DFT results

Formula, System, Functional, Remark, Hf 4f7/2 relative binding energy (substrate line set to zero) [eV]
amorphous HfO2 with 6.7 OH per nm², "surface Hf atom (bonded to 6 O, and to N of the adsorbate; 1.5 Å below the adsorbate-free surface's top heavy atom) beside reacted Al(NMe2)3 (turned into C6H19AlN3 (with H from the slab, on Hf and O)), coverage 0.84 per nm²", HSE06 ΔSCF on r2SCAN+rVV10 geometries, "its lab check passed, but had no case like this; one small patch, and a learned potential made the glass; other products may be lower; less sure for a transition metal in a compound", 0.62